DFT results

r2SCAN gives the 119Sn Mössbauer spectrum of Sr3PdIn3Sn2 in P-62m a Sn isomer shift δ (vs. CaSnO$_3$ or SnO$_2$) of 2.07 mm/s, a quadrupole splitting ΔE$_Q$ of Sn of 2.19 mm/s, a Sn-site V$_{zz}$ of -26.5 ×10²¹ V/m² and an EFG asymmetry (Sn) of 0.00.
r2SCAN gives the 119Sn Mössbauer resonance in Sn$_2$AlTi$_5$ in #140 a Sn isomer shift δ (vs. CaSnO$_3$ or SnO$_2$) of 1.66 mm/s, a quadrupole splitting ΔE$_Q$ of Sn of -0.81 mm/s, a Sn-site V$_{zz}$ of 8.93 ×10²¹ V/m² and an EFG asymmetry (Sn) of 0.76.
r2SCAN predicts that the 119Sn Mössbauer spectrum of IrZnSn in P4/nmm has a Sn isomer shift δ (vs. CaSnO$_3$ or SnO$_2$) of 1.86 mm/s, a quadrupole splitting ΔE$_Q$ of Sn of 1.40 mm/s, a Sn-site V$_{zz}$ of -16.9 ×10²¹ V/m² and an EFG asymmetry (Sn) of 0.00.
r2SCAN predicts that the 119Sn Mössbauer resonance in Sn$_3$Sc$_2$La$_3$ in #193 has a Sn isomer shift δ (vs. CaSnO$_3$ or SnO$_2$) of 1.86 mm/s, a quadrupole splitting ΔE$_Q$ of Sn of 0.88 mm/s, a Sn-site V$_{zz}$ of -9.98 ×10²¹ V/m² and an EFG asymmetry (Sn) of 0.65.
r²SCAN+rVV10 gives the 119Sn Mössbauer spectrum of Sr5Sn2Bi6 in Pbam a Sn isomer shift δ (vs. CaSnO$_3$ or SnO$_2$) of 2.09 mm/s, a quadrupole splitting ΔE$_Q$ of Sn of 0.18 mm/s, a Sn-site V$_{zz}$ of -2.16 ×10²¹ V/m² and an EFG asymmetry (Sn) of 0.10.
r2SCAN gives the 119Sn Mössbauer resonance in SnSrLi$_2$S$_4$ in #121 a Sn isomer shift δ (vs. CaSnO$_3$ or SnO$_2$) of 1.29 mm/s, a quadrupole splitting ΔE$_Q$ of Sn of -0.04 mm/s, a Sn-site V$_{zz}$ of 0.54 ×10²¹ V/m² and an EFG asymmetry (Sn) of 0.00.
r2SCAN predicts that the 119Sn Mössbauer spectrum of Ba5Sn2Sb in I4/mcm has a Sn isomer shift δ (vs. CaSnO$_3$ or SnO$_2$) of 1.94 mm/s, a quadrupole splitting ΔE$_Q$ of Sn of -1.68 mm/s, a Sn-site V$_{zz}$ of 20.2 ×10²¹ V/m² and an EFG asymmetry (Sn) of 0.19.
r2SCAN predicts that the 119Sn Mössbauer resonance in Sn$_2$Ba$_4$F in #139 has a Sn isomer shift δ (vs. CaSnO$_3$ or SnO$_2$) of 1.98 mm/s, a quadrupole splitting ΔE$_Q$ of Sn of 0.22 mm/s, a Sn-site V$_{zz}$ of -2.69 ×10²¹ V/m² and an EFG asymmetry (Sn) of 0.00.
r2SCAN gives the 119Sn Mössbauer resonance in SnAuMg$_6$ in #123 a Sn isomer shift δ (vs. CaSnO$_3$ or SnO$_2$) of 2.06 mm/s, a quadrupole splitting ΔE$_Q$ of Sn of -0.58 mm/s, a Sn-site V$_{zz}$ of 7.00 ×10²¹ V/m² and an EFG asymmetry (Sn) of 0.00.
r2SCAN predicts that the 119Sn Mössbauer resonance in Sn$_2$Hf$_5$C$_3$ in #166 has a Sn isomer shift δ (vs. CaSnO$_3$ or SnO$_2$) of 2.00 mm/s, a quadrupole splitting ΔE$_Q$ of Sn of 2.37 mm/s, a Sn-site V$_{zz}$ of -28.5 ×10²¹ V/m² and an EFG asymmetry (Sn) of 0.00.
r2SCAN predicts that the 119Sn Mössbauer resonance in SnAl$_3$Hf$_{12}$ in #123 has a Sn isomer shift δ (vs. CaSnO$_3$ or SnO$_2$) of 1.40 mm/s, a quadrupole splitting ΔE$_Q$ of Sn of 0.03 mm/s, a Sn-site V$_{zz}$ of -0.32 ×10²¹ V/m² and an EFG asymmetry (Sn) of 0.00.
r2SCAN gives the 119Sn Mössbauer resonance in Sn$_2$Ni$_3$Ba in #194 a Sn isomer shift δ (vs. CaSnO$_3$ or SnO$_2$) of 1.81 mm/s, a quadrupole splitting ΔE$_Q$ of Sn of 0.18 mm/s, a Sn-site V$_{zz}$ of -2.23 ×10²¹ V/m² and an EFG asymmetry (Sn) of 0.00.